Task: estimate the r²SCAN+rVV10 result for Ta2O5(100) covered by Co(0001) (remark: this method failed a lab check: a work of adhesion's change between two substrates).
Answer: ideal work of separation (W_sep) 1.22 J/m², work of adhesion (limited to the metal's work of cohesion) 1.22 J/m² and angle of contact 121 °